Calculated properties

Crystal  Symmetry  Theory  Result
orthorhombic CaPd2Al3  No. 63  DFT-r2SCAN  field gradient Vzz (Ca) -1.96 ×10²¹ V/m²; field gradient's asymmetry (Ca) 0.09; quadrupole coupling size (Ca) 1.94 MHz; highest NQR line (Ca) 0.414 MHz; field gradient Vzz (Pd) -6.55 ×10²¹ V/m²; field gradient's asymmetry (Pd) 0.24
hexagonal BaC6  No. 194  DFT-r2SCAN  daylight through a 10 nm film 73 %; width of hyperbolic range 0.56 eV; mean interband ε2 from 800 to 2500 nm 6.6
C26H46Si2  P-1  r²SCAN+rVV10  elastic constant (C11) 15.4 GPa; elastic constant (C12) 8.5 GPa; elastic constant (C13) 6.3 GPa; elastic constant (C22) 24.4 GPa; elastic constant (C23) 5.7 GPa; elastic constant (C33) 22.5 GPa
orthorhombic Ca3Zn2In3  No. 63  DFT-r2SCAN  width of hyperbolic range 0.00 eV; mean interband ε2 from 800 to 2500 nm 30
monoclinic Ag5TeO4  No. 12  DFT-r2SCAN  elastic constant (C11) 132 GPa; elastic constant (C12) 66.3 GPa; elastic constant (C13) 76.9 GPa; elastic constant (C22) 185 GPa; elastic constant (C23) 51.6 GPa; elastic constant (C33) 156 GPa
trigonal Cs3HgCd2Br9  No. 164  r²SCAN+rVV10  electrons per atom (filled shells, Cs 5p) 6.0; band centre from the valence band top (filled shells, Cs 5p) -6.74 eV; electrons per atom (filled shells, Hg 5d) 10; band centre from the valence band top (filled shells, Hg 5d) -5.81 eV; electrons per atom (filled shells, Cd 4d) 10; band centre from the valence band top (filled shells, Cd 4d) -7.54 eV
tetragonal W2CoPt  No. 139  DFT-r2SCAN  resistivity times mean free path along worst axis 19.4 ×10⁻¹⁶ Ω m²
orthorhombic MgGaSnS4  No. 74  DFT-r2SCAN  states at the Fermi level per eV per atom of its element (Ga 4s) 0.059; states at the Fermi level per eV per atom of its element (Ga 4p) 0.080; states at the Fermi level per eV per atom of its element (Sn 5s) 0.50; states at the Fermi level per eV per atom of its element (Sn 5p) 0.037; states at the Fermi level per eV per atom of its element (S 3p) 0.21
PbVO2(SeO3)F  Pbca  DFT-r2SCAN  distance to the next valence band 0.00 eV
MgCoF6  R-3  DFT-HSE06  computed least direct gap 3.71 eV
RbInI2  R-3m  r²SCAN+rVV10  band centre from the valence band top (filled shells, I 5p) -1.63 eV
AsSe  P-3m1  r²SCAN+rVV10  sunlight absorbed by an opaque piece 42 %; daylight through a 10 nm film 9 %; width of hyperbolic range 0.00 eV; mean interband ε2 from 800 to 2500 nm 17